First-principles data

Ag2RuF8 (C2/m)
functional: r2SCAN
total magnetic moment per atom: 0.00 μB/atom

Ba6Ru2ON6 (R-3)
functional: r2SCAN
C11: 116 GPa
C12: 40.1 GPa
C13: 33.4 GPa
C33: 82.7 GPa
C44: 20.8 GPa
C14: 1.1 GPa

KMnF4·H2O (C2/c)
functional: r2SCAN+U
average K Bader charge: 0.91 e
average Mn Bader charge: 2.02 e
average O Bader charge: -1.24 e
average H Bader charge: 0.65 e
average F Bader charge: -0.75 e

ScPtZn (Cmcm)
functional: r2SCAN
C11: 226 GPa
C12: 110 GPa
C13: 108 GPa
C22: 163 GPa
C23: 93.0 GPa
C33: 207 GPa